Task: estimate the DFT (PBEsol) result for the band of the bend of OH bonded to Ta (one mode per cell) at the reacting site after the step Ta-O-H* + HfCl4 → Ta-O-HfCl3* + HCl (earlier: TaCl5 binds at O-H and loses Cl as HCl, then H2O replaces the grafted group's Cl with OH, releasing HCl (four times)) on SiO$_{2}$(101) (α-cristobalite, 4.9 single silanols/nm²) (1.6 nm² cell) (remark: such values missed their lab check in r2SCAN+rVV10; the product may have lower forms).
Answer: harmonic frequency ω 501 cm⁻¹